Computed values

B2 FeSi, lead atom occupying a silicon lattice site, 1 of 16 replaced
functional: r2SCAN
lattice constant a: 2.766 Å
mean distance from the doped site to its 8 nearest neighbours: 2.499 Å
change in volume per atom: 4.279 %

PtTe [R-3m], W substituting for Pt, 1 in 14
functional: r²SCAN+rVV10
lattice constant a: 3.973 Å
lattice constant c: 20.26 Å
mean distance from the doped site to its 6 nearest neighbours: 2.658 Å
change in volume per atom: 0.653 %

rhombohedral Cd<sub>3</sub>Zn<sub>4</sub>Se<sub>7</sub> [R3]
functional: HSE06
lattice constant a: 11.01 Å
lattice constant c: 10.21 Å

stannite Cu<sub>2</sub>ZnSnSe<sub>4</sub>, silicon atom occupying a copper lattice site, x_Si = 25%
functional: r2SCAN
lattice constant a: 5.807 Å
lattice constant c: 11.65 Å
mean distance from the doped site to its 4 nearest neighbours: 2.315 Å
change in volume per atom: 6.212 %

NiSi [Pmmn], Au substituting for Si, 1 in 16
functional: r2SCAN
lattice constant a: 3.126 Å
lattice constant b: 3.131 Å
lattice constant c: 4.726 Å
mean distance from the doped site to its 6 nearest neighbours: 2.552 Å
change in volume per atom: 2.252 %

orthorhombic Nb<sub>4</sub>Pt [Fmmm]
functional: r2SCAN
lattice constant a: 3.493 Å
lattice constant b: 4.359 Å
lattice constant c: 22.83 Å

orthorhombic WAlO<sub>4</sub> [Cmmm], lanthanum atom occupying a tungsten lattice site, 1 of 4 replaced
functional: r2SCAN
lattice constant a: 6.805 Å
lattice constant b: 6.427 Å
lattice constant c: 3.269 Å
mean distance from the doped site to its 6 nearest neighbours: 2.502 Å
change in volume per atom: 17.42 %

monoclinic Nb<sub>3</sub>B<sub>4</sub> [C2/m], sodium atom occupying a niobium lattice site (12-fold site), 1 of 15 replaced
functional: r2SCAN
lattice constant a: 4.573 Å
lattice constant b: 14.07 Å
lattice constant c: 3.134 Å
mean distance from the doped site to its 12 nearest neighbours: 2.475 Å
change in volume per atom: 0.306 %

hexagonal Nb<sub>3</sub>AsSe<sub>3</sub> [P6<sub>3</sub>/m], lead atom occupying an arsenic lattice site, 1 of 4 replaced
functional: r2SCAN
lattice constant a: 10.04 Å
lattice constant c: 3.568 Å
mean distance from the doped site to its 6 nearest neighbours: 2.813 Å
change in volume per atom: 2.414 %

orthorhombic Cd<sub>2</sub>GeAs<sub>4</sub> [Pnma], sodium atom occupying a cadmium lattice site, 1 of 8 replaced
functional: r2SCAN
lattice constant a: 7.279 Å
lattice constant b: 7.459 Å
lattice constant c: 12.87 Å
mean distance from the doped site to its 4 nearest neighbours: 2.805 Å
change in volume per atom: 0.602 %

Fe9PtNi2 [P4/mmm], Al substituting for Fe (next to 8 Fe), 1 in 18
functional: PBEsol
lattice constant a: 3.540 Å
lattice constant c: 10.83 Å
mean distance from the doped site to its 8 nearest neighbours: 2.515 Å
change in volume per atom: -2.200 %

tetragonal GaAlPSb [P-4m2]
functional: r2SCAN
lattice constant a: 4.103 Å
lattice constant c: 11.64 Å

orthorhombic LaTaO<sub>4</sub>, niobium atom occupying a lanthanum lattice site, 1 of 4 replaced
functional: PBEsol
lattice constant a: 3.810 Å
lattice constant b: 14.90 Å
lattice constant c: 5.474 Å
mean distance from the doped site to its 9 nearest neighbours: 2.491 Å
change in volume per atom: -4.056 %

Cd2OSe [Pnma]
functional: r2SCAN
lattice constant a: 6.101 Å
lattice constant b: 3.807 Å
lattice constant c: 14.00 Å
density: 6.532 g/cm³
mean distance to the nearest neighbour: 2.304 Å
shortest distance between two atoms: 2.146 Å

hexagonal MgHfPd<sub>2</sub> [P6<sub>3</sub>/mmc]
functional: r2SCAN
lattice constant a: 4.368 Å
lattice constant c: 8.521 Å

Cd5Zn3S6Te2 [R3m], Hg substituting for Cd (site 5 of 5), 1 in 15
functional: r2SCAN
lattice constant a: 4.121 Å
lattice constant c: 82.57 Å
mean distance from the doped site to its 4 nearest neighbours: 2.568 Å
change in volume per atom: 0.085 %